DFT-HSE06 predicts that a sheet of 2H-WSSe (3 layers) (remark: doubtful) has a valence band maximum below the vacuum level of 4.09 eV.

PW91 predicts that a sheet of GeTe has a valence band maximum below the vacuum level of 4.31 eV.

DFT-PBEsol predicts that the (100) surface of TaNbO5 (Pmn21) (9.6 Å film) has a valence band maximum below the vacuum level of 6.04 eV.

DFT-PBEsol gives the (110) facet of chalcopyrite AgAlS2 (8.0 Å film) a valence band maximum below the vacuum level of 6.05 eV.

revPBE+D3 gives the (100) facet of orthorhombic Ga2PAs (Pmn2_1) (7.9 Å film) a valence band maximum below the vacuum level of 5.01 eV.

HSE06@PBE predicts that a sheet of monoclinic GaB3N3As (Cm) (1 layer) (remark: doubtful) has a valence band maximum below the vacuum level of 3.83 eV.

PBE+D3 predicts that the (010) facet of monoclinic In2AlP2As (Cm) (6.2 Å film) has a valence band maximum below the vacuum level of 5.20 eV.

AM05 predicts that the (010) facet of orthorhombic GaAl2PAs2 (Imm2) (12.0 Å film) has a valence band maximum below the vacuum level of 5.14 eV.

Experimentally, CdTe (F-43m) has an ionisation energy of 5.9 eV (sum of gap and electron affinity). DFT-PBE predicts that the (10-10) surface of wurtzite CdTe (P63mc) (12.1 Å film) has a valence band maximum below the vacuum level of 5.31 eV.

Measurements on GaSe (phase not stated) find an ionisation energy of 5.4 eV. r2SCAN+D3(BJ) gives a sheet of γ-GaSe (R3m) (2 layers) a valence band maximum below the vacuum level of 5.71 eV.

DFT-PBE predicts that the (010) surface of MgCu2TiO4 (C2/m) (4.6 Å film) has a valence band maximum below the vacuum level of 4.50 eV.

DFT-r2SCAN predicts that the (100) facet of monoclinic Pb3Cd2Te5 (C2/m) (6.4 Å film) has a valence band maximum below the vacuum level of 4.80 eV.

WC gives the (010) facet of monoclinic Sb4Se3Te3 (C2/m) (8.3 Å film) a valence band maximum below the vacuum level of 4.63 eV.

PBE+D3(BJ) gives the (100) surface of KAgTe (P4/nmm) (7.1 Å film) a valence band maximum below the vacuum level of 3.38 eV.

PBE+D3(BJ) gives a sheet of monoclinic InGaSe2 (Cm) (1 layer) (remark: doubtful) a valence band maximum below the vacuum level of 5.88 eV.

SCAN predicts that a sheet of monoclinic Bi2Sb2S3Te2Se (Cm) (1 layer) (remark: doubtful) has a valence band maximum below the vacuum level of 5.23 eV.